Calculated properties

At the r²SCAN molecular dynamics level, one impact of a neutral 25 eV Ar atom on Si(100)-(2×1) bearing one Cl on each dimer atom, 6.8 per nm² of these then exchanged for F (normal incidence at 0 K, aimed 0.1 Å off the highest Si, the path missing an F 1.5 Å above the top by 0.59 Å and a top-level Si by 0.10 Å, z measured downward from the host's highest atom, negative above it) (remark: one trajectory, not a mean) shows a depth z of the projectile 1.2 fs into the simulation of -4.69 Å, a depth z of the projectile 7.1 fs into the simulation of -4.04 Å, a depth z of the projectile 13 fs into the simulation of -3.39 Å, a depth z of the projectile 20.4 fs into the simulation of -2.70 Å, a depth z of the projectile 30.5 fs into the simulation of -2.13 Å and a depth z of the projectile 43.4 fs into the simulation of -1.61 Å.

At the r²SCAN molecular dynamics level, one impact of a neutral 25 eV Xe atom on clean (110) surface of molybdenum (normal incidence, impact parameters 0.87 Å to top-layer Mo and 0.84 Å to Mo at depth 2.1 Å, slab at 0 K, depth measured from the topmost host atom, positive inward) (remark: one trajectory, not a mean) shows a depth z of the projectile 1.3 fs into the simulation of -4.52 Å, a depth z of the projectile 11.6 fs into the simulation of -3.90 Å, a depth z of the projectile 22.3 fs into the simulation of -3.25 Å, a depth z of the projectile 33 fs into the simulation of -2.60 Å, a depth z of the projectile 44 fs into the simulation of -1.95 Å and a depth z of the projectile 54.6 fs into the simulation of -1.46 Å.